Calculated properties

| formula | system | theory | remark | Eth (thermochemical, 0 K) [eV] |
|---|---|---|---|---|
| IrO₂ + I⁺ + 2e⁻ channel in the electron ionization of gas-phase IrO₂I | - | ωB97M-V//ωB97X-D3(BJ) | not checked against measurements; includes a large, rough spin-orbit shift | 12.67 |
| gas-phase dissociative electron attachment e⁻ + NEtMe → CH3NCHCH3 + H⁻ | parent molecule: ethylmethylaminyl radical | ωB97M-V//ωB97X-D3(BJ) | not checked against measurements | 0.50 |
| gas-phase dissociative electron attachment e⁻ + As(tBu)Cl2 → AsCl2⁻ + tBu | - | CCSD(T)//ωB97X-D3(BJ) | not checked against measurements; a ground state's spin is unsure | 0.77 |
| gas-phase electron-impact dissociative ionization Zn(NCO)₂ + e⁻ → NCO⁺ + Zn(NCO) + 2e⁻ | - | CCSD(T)//ωB97X-D3(BJ) | not checked against measurements | 16.27 |
| ion-pair production in the gas phase (e + HNiPr₂ → CH₃CHNHCH(CH₃)₂⁺ + CH₃⁻ + e) | parent molecule: diisopropylamine | r²SCAN-D4//ωB97X-D3(BJ) | not checked against measurements | 8.39 |
| gas-phase DEA reaction SiH₂Cl + e⁻ → SiH₂ + Cl⁻ | - | CCSD(T)//ωB97X-D3(BJ) | not checked against measurements | 0.10 |
| gas-phase dissociative ionization e⁻ + MoOCl(NMe2) → MoOCl + NMe2⁺ + 2 e⁻ | - | CCSD(T)//ωB97X-D3(BJ) | not checked against measurements; some of this molecule's thresholds have a large triples correction; a ground state's spin is unsure; the ion is taken intact, though it has a lower isomer | 12.34 |
| the gas-phase dissociative electron attachment e⁻ + NbO → Nb + O⁻ | - | ωB97M-V//ωB97X-D3(BJ) | not checked against measurements; unsure, as CCSD(T) disagrees | 5.91 |